[DFT (PBE)] TiMoCoAl5 (P4/mmm), V substituting for Mo, 1 in 4: density of states within about 0.4 eV of the Fermi energy = 0.776 states/eV per atom